Calculated properties

Task: estimate the PBEsol + a Boltzmann size-effect model result for Pt2CdZn (P4/mmm) (averaged over orientations, single crystal with fully diffuse surfaces) (remark: not checked against measurements; its bulk resistivity comes from a calculation that missed its lab check).
Answer: ρ(295 K) of a square wire, w = h = 5 nm 25.3 uOhm cm, ρ(295 K) of a square wire, w = h = 10 nm 14.5 uOhm cm, ρ(295 K) of a square wire, w = h = 20 nm 8.91 uOhm cm and ρ(295 K) of a square wire, w = h = 50 nm 5.48 uOhm cm

Task: estimate the RPBE result for the Σ21 (541)[-111] symmetric tilt grain boundary in rock-salt TiN (remark: not checked against measurements).
Answer: W_sep 1.80 J m⁻²

Q: What does DFT-HSE06 give for interstitial O in a stack of amorphous ZrO2 between TiN(001) electrodes with 5.2 more O per nm² (1.9 Å from the electrode's outer plane at interface 1, 8.6×10¹³ per cm²) (remark: one site in one model)?
A: The number of electrons donated to the metal gate by the defect, Bader partitioning is -0.94 and the charge state of the O atom by Bader charge partitioning is -1.25 e.

Q: What does r²SCAN + Boltzmann transport with a constant mean free path give for AuCu3-type Pt₃Y (r²SCAN geometry) (remark: not checked against measurements)?
A: The [ρ(B) − ρ(0)]/ρ(0) (orbital, B ⊥ J, mean of three axes, Bλ = 100 T nm) is 0.88 %, the [ρ(B) − ρ(0)]/ρ(0) (orbital, B ⊥ J, mean of three axes, Bλ = 1000 T nm) is 25 %, the orbital magnetoresistance with field parallel to current (average of three axes, B times mean free path = 100 T nm) is 0.56 % and the orbital magnetoresistance with field parallel to current (average of three axes, B times mean free path = 1000 T nm) is 25 %.

Task: estimate the rev-vdW-DF2//r²SCAN+rVV10 result for MoCl5 adsorbed on a full inhibitor layer of tris(dimethylamino)(methyl)silane (bound by SiMe(NMe2)3 → SiC5H15N2* + C2H6N*; 1.3 per nm²) on bare W(110) slab (1.48 nm² surface unit cell) (remark: not checked against measurements; the inhibitors move aside, over an unknown barrier).
Answer: adsorption energy for molecular (undissociated) adsorption, negative if favorable -2.88 eV

Task: estimate the r²SCAN with semicore states result for an O atom (bonded to 1 In, 2 Ga and 1 Zn at 1.86 to 2.33 Å) in amorphous InGaZnO4 (defect-free, quenched sample 4) (remark: such values missed their lab check; a learned potential made the glass).
Answer: ¹⁷O NMR quadrupolar coupling parameter C_Q 3.17 MHz

Q: What does r²SCAN with HSE06 band edges give for an interstitial phosphorus atom (Pᵢ) in zinc-blende GeSi (best-case growth conditions for incorporation, μ_P = -0.36 eV with the elemental standard state as zero) (remark: a lower state may be missing; not checked against measurements)?
A: The formation energy E_f of the defect with charge +1 for a Fermi level at the top of the valence band is 3.43 eV, the formation energy E_f of the defect with charge 0 for a Fermi level at the top of the valence band is 3.91 eV, the formation energy E_f of the defect with charge -1 for a Fermi level at the top of the valence band is 4.57 eV and the ΔHf (EF = E_VBM + Eg/2) is 3.91 eV.

Task: estimate the ωB97M-V/SMD//B3LYP-D4 result for the second transition state for W–O bond cleavage in WO₂(OH)-OWO₂OH (WO₃ cluster model) by H₃PO₄ in aqueous solution (3 further explicit waters, etchant at 1 mol/L, a path on which the metal first binds the new group; at this point: W-O forms).
Answer: bond order (Wiberg) of the W–O linkage to the departing fragment 0.61, IAO atomic charge at the W centre 2.09 e, intrinsic atomic orbital (IAO) charge of the departing oxygen -0.80 e and bond order (Wiberg) of the nascent W–O bond 0.07

Q: What does PBE0-D3(BJ)//ωB97X-D3(BJ) give for the gas-phase dissociative ionization e⁻ + GaMe(CF3) → Ga(CF3)⁺ + CH3 + 2 e⁻ (remark: not checked against measurements)?
A: The 0 K thermochemical limit for the reaction is 9.72 eV.

Q: What does rev-vdW-DF2//r²SCAN+rVV10 give for the ligand transfer F* + GaCl3 → Cl* + GaFCl2, which hands Cl to a top Al atom (originally bonded to 5 F) on α-AlF3(01-12) at its fivefold site (1.92 nm² cell) (remark: not checked against measurements; the ligand ends on another atom)?
A: The reaction energy from the separated reactants to the separated products is 0.69 eV.

Q: What does r²SCAN ΔSCF on r²SCAN+rVV10 geometries give for a Hf atom (in C6H16HfN2; bonded to 2 N, and to 2 O of the surface) of the adsorbed product of the step O-H* + O-Hf(NEtMe)3* → (O)2Hf(NEtMe)2* + HNEtMe (earlier: Hf(NEtMe)4 binds at O-H and loses NEtMe as HNEtMe) on a-SiO₂ (4.1 OH/nm²) (θ = 0.69 nm⁻²) (remark: not checked against measurements; one small patch, and a learned potential made the glass; the surface is metastable, as it has a lower form; the product may have lower forms; less sure for a transition metal in a compound)?
A: The Hf 4f7/2 XPS chemical shift vs. Hf bonded to 4 N in TEMAHf vapor is 1.39 eV, the initial-state part of the Hf 4f7/2 shift (relative to Hf bonded to 4 N in gaseous Hf(NEtMe)4) is 1.67 eV and the final-state (screening) part of the Hf 4f7/2 shift (relative to Hf bonded to 4 N in gaseous Hf(NEtMe)4) is -0.28 eV.

Task: estimate the HSE06-D3(BJ) on r²SCAN+rVV10 geometries result for a bilayer of WSSe (Se-W-S from the bottom) on MoSSe (S-Mo-Se from the bottom) midway between AbA BaB and AbA CbC stacking (sites labeled bottom to top, uppercase for anions and lowercase for cations, strained to the same lattice parameter) (remark: not checked against measurements).
Answer: electrostatic potential difference (vacuum above minus vacuum below) 56.8 mV